First-principles data

HSE06+BSE predicts that H4NF (P63mc) (at 3 GPa) has a binding energy Eb of the lowest-energy direct exciton of 2.000 eV, a lowest bright exciton energy of 6.568 eV and a real part of the complex refractive index at 589 nm with excitonic effects of 1.406. When H4NF (solid, P63mc) at ambient pressure is measured, the refractive index is 1.315 (at 589 nm, hexagonal).
HSE06+BSE gives SrMoO4 (I41/amd) (on the lattice of BaMoO4) a binding energy Eb of the lowest-energy direct exciton of 2.438 eV, a lowest bright exciton energy of 3.338 eV and a real part of the complex refractive index at 589 nm with excitonic effects of 1.816. Measurements on unstrained SrMoO4 (I41/a) find a refractive index of 1.91 (at 589 nm).
HSE06+BSE gives K2PbSeSO8 (R3m) a binding energy Eb of the lowest-energy direct exciton of 1.494 eV, a lowest bright exciton energy of 4.874 eV and a real part of the complex refractive index at 589 nm with excitonic effects of 1.851.
HSE06+BSE gives GaPO4 (I-4) (uniaxial ε_[110] = +1.5%, ε⊥ = 0) a binding energy Eb of the lowest-energy direct exciton of 1.414 eV, a lowest bright exciton energy of 6.090 eV and a real part of the complex refractive index at 589 nm with excitonic effects of 1.603. In the lab, unstrained GaPO4 (cristobalite type) shows a refractive index of 1.56 (at 589 nm).
HSE06+BSE predicts that AuScS2 (R-3m) has a binding energy Eb of the lowest-energy direct exciton of 0.190 eV and a real part of the complex refractive index at 589 nm with excitonic effects of 3.027.
HSE06+BSE gives scheelite-type HfSiO4 (I41/a) (ε_biax = -1.2% in the (110) plane) a binding energy Eb of the lowest-energy direct exciton of 0.873 eV, a lowest bright exciton energy of 5.979 eV and a real part of the complex refractive index at 589 nm with excitonic effects of 2.052.
HSE06+BSE gives delafossite CuAlO2 (R-3m) (+1.6% uniaxial strain along [11-20]) (remark: doubtful: the reference from which the result counts may be unsound) a binding energy Eb of the lowest-energy direct exciton of 0.596 eV.
HSE06+BSE gives PNO2F6 (Cmmm) (under 1.5 GPa) a binding energy Eb of the lowest-energy direct exciton of 2.915 eV, a lowest bright exciton energy of 3.976 eV and a real part of the complex refractive index at 589 nm with excitonic effects of 1.468.
HSE06+BSE predicts that TlGeGaF6 (P3) has a binding energy Eb of the lowest-energy direct exciton of 1.163 eV, a lowest bright exciton energy of 4.579 eV and a real part of the complex refractive index at 589 nm with excitonic effects of 1.825.
HSE06+BSE predicts that SrHOCl (P63mc) has a binding energy Eb of the lowest-energy direct exciton of 0.809 eV, a lowest bright exciton energy of 5.799 eV and a real part of the complex refractive index at 589 nm with excitonic effects of 1.772.
HSE06+BSE predicts that SrCaSc4O8 (F-43m) (ε_biax = +0.75% in the (110) plane) has a binding energy Eb of the lowest-energy direct exciton of 0.741 eV, a lowest bright exciton energy of 5.048 eV and a real part of the complex refractive index at 589 nm with excitonic effects of 2.042.
HSE06+BSE gives MgGeP2O8 (C2/m) a binding energy Eb of the lowest-energy direct exciton of 0.897 eV and a real part of the complex refractive index at 589 nm with excitonic effects of 1.713.